DFT results

Within DFT (PBEsol), LiGaTiGeO6 in R3 is found to have a G-modulus of 80 GPa and a tensile modulus of 207 GPa.
FeSi2 in Cmce was studied in DFT (r2SCAN), where its G-modulus equals 147 GPa and its tensile modulus equals 354 GPa. Experiment gives it a Young's modulus of 205 GPa.
Ag1 Cu2 Ta1 Te4 in #111 was studied in r2SCAN+rVV10, where its G-modulus equals 19 GPa and its tensile modulus equals 47 GPa.
Within DFT (r2SCAN), O3 Pb2 Tl2 in #15 is found to have a G-modulus of 11 GPa and a tensile modulus of 28 GPa.
S1 Se1 Tl2 in #69 was studied in r2SCAN+rVV10, where its G-modulus equals 15 GPa and its tensile modulus equals 39 GPa.
Within DFT (r2SCAN), La1 Mg2 N4 Nb1 in #62 is found to have a G-modulus of 42 GPa and a tensile modulus of 112 GPa.
Within r2SCAN+U, Np1 O4 Rb2 in #139 is found to have a G-modulus of 26 GPa and a tensile modulus of 69 GPa.
Ag3 Al3 Zn5 in #156 was studied in DFT (r2SCAN), where its G-modulus equals 34 GPa and its tensile modulus equals 92 GPa.